{"compound": "Al2O3 on a 4H-SiC(0001) substrate", "system": "Al atom (bonded to 5 O at 1.84 to 1.98 Å; 3.0 Å from the defect's centre; 1.7 Å into the amorphous Al2O3 from the interface at the Si face (0001) of 4H-SiC) at interstitial H (charge +1; 1.2 Å into the amorphous Al2O3 from the interface at the Si face (0001) of 4H-SiC) in a stack", "method": "r²SCAN ΔSCF on HSE06 geometries", "remark": "atoms' shifts narrowly missed their lab check; one small model of the interface; the frozen core made Al's shifts 12% off in test molecules", "Al 2p chemical shift relative to the same atom in the absence of the defect [eV]": 0.19}
{"compound": "Zr(CH3)CpCl2 adsorbed on Al-terminated D023-ZrAl3(110)", "method": "rev-vdW-DF2", "longest intra-adsorbate Zr-Cl bond length [angstrom]": 2.67}
{"compound": "BAs (space group F-43m) doped with 5.7×10²⁰ cm⁻³ Te occupying 1.56% of the As sublattice", "system": "non-SOC calculation, ordered array of neutral impurities, host at its undoped r2SCAN lattice constants", "method": "TASK on r²SCAN geometries", "remark": "not checked against measurements", "Fermi energy above the conduction band edge for jellium doping of the pure host to the same electron density [eV]": 0.205}
{"compound": "alpha-gallium(III) nitride", "system": "Fe-vacancy pair (Fe(Ga)–V(N)), net spin moment: 5 μB for charge +1, 4 μB for charge 0", "method": "HSE06", "remark": "such values missed their lab check", "relaxation energy in charge state +1, from the equilibrium geometry of charge state 0 [eV]": 0.53, "Huang–Rhys factor on the q = +1 potential energy surface, starting from the q = 0 structure": 12, "effective phonon frequency ħΩ for charge state +1 in the +1/0 configuration coordinate diagram [meV]": 36, "relaxation energy in charge state 0, from the equilibrium geometry of charge state +1 [eV]": 0.52, "Huang–Rhys factor on the q = 0 potential energy surface, starting from the q = +1 structure": 12, "effective phonon frequency ħΩ for charge state 0 in the +1/0 configuration coordinate diagram [meV]": 34}
{"compound": "cyclo[CH2CH2CH2CH2CH2]* → cyclo[CH2CH2CH2CH2CH]* + H* on the Sc/Si-terminated ScSi(010) surface (axes c < a < b)", "method": "harmonic transition-state theory on rev-vdW-DF2", "remark": "this method missed its lab check on barriers", "log10(k1/s⁻¹), forward step, T = 200 °C": 3.6, "log10(k1/s⁻¹), forward step, T = 300 °C": 5.2, "log10(k1/s⁻¹), forward step, T = 400 °C": 6.4, "common logarithm of the rate constant of the back reaction in s⁻¹ per site, at 300 °C and unit coverages": 3.3, "reactive sticking coefficient at 300 °C (log10)": -7.0}
{"compound": "polar orthorhombic ZrO2 (space group Pca2_1) with 3.12% of the cations replaced by Ba and 3.12% by W", "system": "zero pressure, single Zr30BaWO64 SQS realization, lowest switching path found with all atoms free to move independently, 32 f.u.", "method": "r²SCAN+rVV10", "remark": "not checked against measurements", "activation barrier for ferroelectric switching [meV per formula unit]": 14.7}
{"compound": "monoclinic hafnium dioxide", "system": "Sr-W pair (Sr(Hf)–W(Hf)), ground-state configuration in each charge state", "method": "HSE06", "remark": "the supercell may bias an open shell's anisotropy; not checked against measurements", "ΔEf (q = -1, EF = E_VBM) at a hydrostatic volume change ΔV/V0 = -1.5% [meV]": 155, "ΔEf (q = -1, EF = E_VBM) at a hydrostatic volume change ΔV/V0 = +1.5% [meV]": -157, "formation energy at +2% (001) biaxial strain relative to the unstrained crystal, charge state -1, Fermi level at the valence band maximum [meV]": -408, "change in defect formation energy at -1% strain under uniaxial stress along [100], charge state -1, Fermi level at the VBM [meV]": 96, "change in defect formation energy at +1% strain under uniaxial stress along [100], charge state -1, Fermi level at the VBM [meV]": -104}
{"compound": "a single Ti adatom at an A step (with a square microfacet) of Re(0001)", "method": "transition-state theory on RPBE with r²SCAN+rVV10's prefactor", "remark": "the same calculation in r2SCAN+rVV10 missed its lab check on barriers", "interlayer mass-transport rate per path, hopping mechanism, downward, at 25 °C [s⁻¹]": 87, "interlayer mass-transport rate per path, hopping mechanism, downward, at 100 °C [s⁻¹]": 11000, "interlayer mass-transport rate per path, hopping mechanism, downward, at 250 °C [s⁻¹]": 3e+06, "interlayer mass-transport rate per path, hopping mechanism, downward, at 400 °C [s⁻¹]": 6.5e+07}
{"compound": "rhombohedral lanthanum aluminum oxide", "system": "substitutional Mn on the Al site, ground-state configuration in each charge state", "method": "HSE06", "remark": "rough, as the host's stress is far from linear; the supercell may bias an open shell's anisotropy; not checked against measurements", "ΔEf (q = -1, EF = E_VBM) at a hydrostatic volume change ΔV/V0 = -1.5% [meV]": 258, "ΔEf (q = -1, EF = E_VBM) at a hydrostatic volume change ΔV/V0 = +1.5% [meV]": -251, "formation energy at +2% (001) biaxial strain relative to the unstrained crystal, charge state -1, Fermi level at the valence band maximum [meV]": -670, "ΔE_form (-1% strain, uniaxial stress ∥ [100], q = -1, EF at VBM, most stable orientation) [meV]": -27, "ΔE_form (+1% strain, uniaxial stress ∥ [100], q = -1, EF at VBM, most stable orientation) [meV]": -105}
{"compound": "α-beryllia", "system": "F-H pair (F(O)–H(i)), charge -2, Cs symmetry, local vibrational mode: the 2nd highest of 3", "method": "RPBE at r²SCAN's lattice", "harmonic mode frequency ω (104-site supercell, Brillouin zone sampled at one point) [cm⁻¹]": 1902}
{"compound": "amorphous In-Zn oxide (In:Zn = 1:3)", "system": "In atom (with a share of the trapped electrons; neighbours O at 2.10, 2.13, 2.26, 2.36 and 2.36 Å; nearest metal Zn at 3.00 Å; 2.18 Å from the defect) at an O vacancy (charge 0; the missing O was bonded to 2 In and 2 Zn; nearest metals Zn at 1.8 Å, In at 2.2 Å, In at 2.2 Å, Zn at 2.4 Å and Zn at 3.1 Å)", "method": "r2SCAN", "remark": "such values missed their lab check, which had only other elements; a learned potential made the glass; it may ionize in a larger cell", "quadrupole coupling constant C_Q of ¹¹⁵In [MHz]": -295, "asymmetry parameter η of the electric field gradient tensor": 0.54}
{"compound": "single-layer MoS2 in which S has been replaced by O at a density of 2.9 per square nanometre", "system": "recoil ejection of MoO from the surface, single trajectory, E_recoil = 19.29 eV, MoO with its bridging ligands kicked collectively along the outward normal, 4 Mo–S + 1 Mo–O + 2 O–Mo bonds to the surface, Mo depth 1.66 Å below the top atom, cell area 1.40 nm², 0 K, leaving fragment = kicked atoms + ligands still attached − any lost", "method": "r²SCAN molecular dynamics", "Δz(t = 95.3 fs) of the outgoing fragment [angstrom]": 3.54, "Δz(t = 118.99 fs) of the outgoing fragment [angstrom]": 4.03, "Δz(t = 144.76 fs) of the outgoing fragment [angstrom]": 4.50, "Δz(t = 183.36 fs) of the outgoing fragment [angstrom]": 5.00, "Δz(t = 220.67 fs) of the outgoing fragment [angstrom]": 5.51}
{"compound": "periodic (001) heterostructure of alternating BaTiO3 and BaZrO3 perovskite layers", "system": "2 and 2 cation planes in turn, stress-free, space group Pnc2, pseudocubic axes a ≤ b", "method": "PBEsol on r²SCAN+rVV10 geometries", "remark": "not checked against measurements", "site-averaged aa component of the Ba Born effective charge tensor [e]": 2.80, "⟨Z*bb⟩ of Ba [e]": 2.80, "average Born effective charge of Ba along the c axis [e]": 2.72, "site-averaged aa component of the Ti Born effective charge tensor [e]": 5.10, "⟨Z*bb⟩ of Ti [e]": 5.10, "average Born effective charge of Ti along the c axis [e]": 6.02}
{"compound": "ligand-exchange pathway from NbHCl4 + BH3 to NbH2Cl3 + BH2Cl in the gas phase", "method": "ωB97X-D3(BJ)", "distance between the newly bonded Nb and H atoms in the first product [angstrom]": 1.72, "Nb-H Mayer BO (bond formed, product 1)": 0.94, "first product's Hirshfeld charge on niobium [e]": 0.67}
{"compound": "HfO2/SiO2 on s-Si0.75Ge0.25(001) (pseudomorphic to Si)", "system": "Si atom (bonded to 1 H at 1.49 Å, 2 Si at 2.35 to 2.36 Å and 1 Ge at 2.40 Å; bonded to the added H; 1.5 Å into the Si0.75Ge0.25 from the Si0.75Ge0.25/SiO2 interface at the channel's upper face) at a Si vacancy with added H (charge 0; spin moment 1 μB; 2.7 Å into the Si0.75Ge0.25 from the Si0.75Ge0.25/SiO2 interface at the channel's upper face) in a stack", "method": "PBEsol ΔSCF on HSE06 geometries", "remark": "atoms' shifts narrowly missed their lab check; one small model of the interface; the alloy is an ordered stand-in; the mean of any spin-split line; the frozen core made Si's shifts 12% too large in test molecules", "Si 2p chemical shift relative to the same atom in the absence of the defect [eV]": -0.12}
{"compound": "α-cristobalite SiO2(101) with 4.9 single silanols per nm²", "system": "band of the Ru-C stretch of CH bonded to two C and Ru (one mode per cell) at the reacting site before the step O-Ru(C5H5)* + HCOOH → O-Ru(O2CH)* + CpH (earlier: RuCp2 binds at O-H and loses Cp as CpH), 1.6 nm² cell", "method": "r²SCAN+rVV10", "remark": "less sure, as it couples to atoms that were held", "share of the assigned vibration in the band [%]": 69}
{"compound": "N vacancy with added H near the interface of SiO2 on the polar faces of Al0.25Ga0.75N", "system": "interface 1: metal-face Al0.25Ga0.75N(0001)/SiO2, 1.3 Å into Al0.25Ga0.75N", "method": "HSE06", "remark": "one site in one model; the passivant doesn't stay bonded at the defect; its depth differs with its charge; this method missed its lab check", "a_iso (69Ga, atom with the most spin, q = +1) [MHz]": 2966.7}
{"compound": "shorted metal-ferroelectric-metal structure of Pca2_1 Hf0.5Zr0.5O2(111) with Ru(0001) as top and bottom electrodes", "system": "6 cation planes, ordered alloy, hcp Ru strained to fit the film, single-domain abrupt model, P vs cubic fluorite, top-interface electrode layer of W instead of Ru, P↑ toward the top", "method": "r²SCAN+rVV10", "remark": "not checked against measurements; the film became distorted at an interface", "internal electric field along the film normal (positive along the polarization) [MV/cm]": -3.4}
{"compound": "monolayer MoS2 capped with amorphous HfO2", "system": "Mo atom (bonded to 5 S at 2.36 to 2.39 Å; 2.4 Å from the defect's centre; 3.0 Å into the monolayer MoS2 from the other interface) at an S vacancy (charge 0; 1.5 Å into the monolayer MoS2 from the interface) in a stack", "method": "HSE06 ΔSCF on HSE06+D3(BJ) geometries", "remark": "atoms' shifts narrowly missed their lab check; one small model of the interface", "Mo 3d chemical shift relative to the same atom in the absence of the defect [eV]": -0.13}
{"compound": "β-Si3N4(0001) with 6.0 NH2 and 6.0 NH per nm²", "system": "reaction N-H* + SiMe(OMe)3 → N-SiMe(OMe)2* + MeOH (first ligand exchange), 1.50 nm² cell", "method": "transition-state theory on HSE06-D3(BJ)//r²SCAN+rVV10 with a ωB97M-V cluster correction", "remark": "r2SCAN+rVV10 missed its lab check on barriers; a higher saddle may lie on the way", "log10 surface reaction rate constant (s⁻¹, from the adsorbed state, 100 °C)": -3.6, "log10 surface reaction rate constant (s⁻¹, from the adsorbed state, 200 °C)": -0.4, "log10 surface reaction rate constant (s⁻¹, from the adsorbed state, 300 °C)": 1.6, "log10 surface reaction rate constant (s⁻¹, from the adsorbed state, 400 °C)": 3.1}
{"compound": "Cl-modified Cu(100) (7.9 Cl nm⁻² added to the bare surface)", "system": "recoil ejection of Cl from the surface, 3.582 eV Cl recoil perpendicular to and away from the surface, outermost site, 4 Cl–Cu surface bonds, cell area 1.01 nm², 0 K, one run", "method": "r²SCAN molecular dynamics", "normal kinetic energy of the Cl atom at 13.54 fs [eV]": 2.98, "normal kinetic energy of the Cl atom at 25.32 fs [eV]": 2.26, "normal kinetic energy of the Cl atom at 42.02 fs [eV]": 1.53, "normal kinetic energy of the Cl atom at 62.39 fs [eV]": 1.04, "normal kinetic energy of the Cl atom at 82.54 fs [eV]": 0.78, "normal kinetic energy of the Cl atom at 109.22 fs [eV]": 0.59}
{"compound": "zinc-blende CdTe", "space_group": "F-43m", "system": "Ta on Cd's site, net spin 1 μB at charge +2 and 2 μB at charge +1", "method": "HISS", "remark": "such values missed their lab check", "vertical transition energy for radiative electron capture, initial charge state +2 [eV]": 1.08, "vertical photoionization energy for electron emission from charge state +1 [eV]": 1.66, "vertical emission energy for radiative hole capture at charge state +1 [eV]": 0.19, "E_abs for hole photoemission to the valence band from q = +2 (vertical) [eV]": 0.77}
{"compound": "perovskite CaTiO3 with 2 Na for Ca and 2 Nb for Ti in 8 formula units", "system": "one quasi-random cell, stress-free, space group P1, pseudocubic axes a ≤ b ≤ c", "method": "PBEsol on r²SCAN+rVV10 geometries", "remark": "not checked against measurements", "site-averaged aa component of the Ti Born effective charge tensor [e]": 6.95, "⟨Z*bb⟩ of Ti [e]": 6.83, "average Born effective charge of Ti along the c axis [e]": 6.41, "site-averaged aa component of the Nb Born effective charge tensor [e]": 7.78, "⟨Z*bb⟩ of Nb [e]": 7.71, "average Born effective charge of Nb along the c axis [e]": 7.69}
{"compound": "polar orthorhombic (Pca21) HfO2 with La on 3.12% of the cation sites and V on 3.12% of the cation sites", "system": "stress-free, one quasi-random Hf30LaVO64 cell", "method": "r²SCAN+rVV10", "mean static dielectric constant at fixed strain": 24.4, "static relative permittivity εr along the long axis a at constant strain": 21.5, "b-axis static k value at fixed strain": 26.3, "κ along the polar axis c (static, fixed strain)": 25.3}
{"compound": "Ge(100)-(2×1), with one Cl on each dimer atom", "system": "N atom (in C8H24HfN4; bonded to 2 C and Hf; one of 3 alike) of reacted Hf(NMe2)4 (turned into C8H24ClHfN4 (with Cl from the slab, on Ge)), coverage 0.78 per nm²", "method": "r²SCAN on r²SCAN+rVV10 geometries", "remark": "other products may be lower", "net Bader charge of the nitrogen atom in the ground state [e]": -1.29, "Bader charge of N with the core hole (hole charge included) [e]": -1.20, "extra electrons in the adsorbate's Bader volumes with the core hole relative to the ground state (overestimate of charge transfer)": 0.18, "initial-state N 1s CLS range over like atoms (max − min) [eV]": 0.30}
{"compound": "In-Ga-Zn oxide (amorphous, 5:1:3 metal atomic ratio)", "system": "metal atom (of those within 4 Å) whose 1s level changes most at interstitial H (charge +1)", "method": "r2SCAN", "remark": "such values missed their lab check, which had only other elements; a learned potential made the glass; some sites aren't minima in HSE06; some sites include a lasting rearrangement of the glass", "average absolute ¹¹⁵In quadrupole coupling constant C_Q over 14 sites occupied by In [MHz]": 222, "smallest absolute ¹¹⁵In quadrupole coupling constant C_Q among 14 sites where the atom is In [MHz]": 78, "max. absolute ¹¹⁵In QCC (C_Q, 14 In sites) [MHz]": 360, "¹¹⁵In NQCC (C_Q) magnitude scatter (1σ, N = 14 In sites) [MHz]": 78, "mean absolute ¹¹⁵In NQCC (C_Q) for the 9 sites with 5 O in the first coordination shell [MHz]": 263, "mean absolute ¹¹⁵In NQCC (C_Q) for the 5 sites with 6 O in the first coordination shell [MHz]": 150}
{"compound": "the reaction Al(N(CH3)2)I* → AlI* + N(CH3)2* on Al/Cu-terminated η2-CuAl(001) (axes b < c < a)", "method": "rev-vdW-DF2", "remark": "this method missed its lab check; a lower path, on which other bonds change too, may exist", "forward activation barrier from the adsorbed reactant [eV]": 1.23}
{"compound": "second intermediate in the aqueous cleavage of the Si-H bond of Si(CH3)3-H (a cluster model of hydrogen-rich SiC or SiCO) by F⁻", "system": "3 further explicit waters, etchant at 1 mol/L, associative path; at this point: with the bond broken and a new group on the center", "method": "ωB97M-V/SMD//B3LYP-D4", "intrinsic atomic orbital (IAO) charge on the Si center [e]": 1.65, "leaving H atom charge (IAO) [e]": -0.58, "Wiberg bond index of the newly formed Si–F bond": 0.58}
{"compound": "O monovacancy near the interface of Al2O3-capped, As-terminated GaAs(001)", "system": "2.2 Å inside the amorphous Al2O3 layer from interface 1, the top As-terminated (001) GaAs face, 4 Al neighbours bonded", "method": "HSE06", "remark": "one site in one model; a metastable level; includes a wider rearrangement of the stack; not converged with the cell's size; this method missed its lab check", "defect level above the GaAs VBM for a change of charge from +1 to 0 with atoms frozen in the initial-state geometry [eV]": 0.88, "structural relaxation energy after vertical charging, q = +1 to q = 0 [eV]": 0.64, "defect level above the GaAs VBM for a change of charge from 0 to +1 with atoms frozen in the initial-state geometry [eV]": -0.35, "structural relaxation energy after vertical charging, q = 0 to q = +1 [eV]": 0.60, "mass-weighted distortion ΔQ (+1/0) [amu^½ Å]": 4.1}
{"compound": "adsorbate-free CuO(111)", "system": "reaction CuCl2(NH3)2* + 2 H* (on O) → Cu vacancy holding 2 H + CuCl2(NH3)2(g) at a top Cu atom (originally bonded to 3 O), surface unit cell of 1.39 nm²", "method": "HSE06-D3(BJ)//r²SCAN+rVV10", "remark": "not checked against measurements; a state may be metastable; an electron also moves, which the equation doesn't show; another spin state is close in energy; r2SCAN+rVV10 distorts this crystal's cell", "ΔE_des of the etch product [eV]": 1.91}
{"compound": "oxidation of the Si–H bond in the SiGe cluster model SiH2(GeH3)–H by H2SO5 in aqueous solution", "system": "1 mol dm⁻³ preassociated etchant, 3 further water molecules treated explicitly, oxidation in one elementary step", "method": "r²SCAN-D4/SMD//B3LYP-D4", "remark": "this method missed its lab check", "Gibbs free energy of the reactant complex relative to the separated reactants at 25 °C [kJ mol⁻¹]": 31.7, "free energy barrier from the separated reactants at 25 °C for forming Si–O and H–O bonds and breaking Si–H and O–O bonds with transfer of 2 H [kJ mol⁻¹]": 74.1, "ΔGPC relative to isolated reactants (T = 25 °C) [kJ mol⁻¹]": -390.4}
{"compound": "Ca single atom on defective free-standing 1H-WS2 monolayer with a seven-atom vacancy (1 W + its 6 S neighbours)", "method": "r²SCAN+rVV10", "remark": "this method missed its lab check; the empty opening is metastable", "E_ads at the most favorable site, referenced to the isolated atom, positive for binding [eV]": 5.70, "ETS − E_free atom for penetration through the sheet [eV]": -5.02, "adsorption energy at the most stable site relative to bulk Ca, negative if more stable than the bulk [eV]": -3.46, "energy at the through-sheet saddle point with respect to bulk calcium [eV]": -2.79, "energy at the most stable site relative to an adatom on the pristine sheet [eV]": -4.48, "transition-state energy for passing through the sheet, relative to an adatom on the pristine sheet [eV]": -3.81}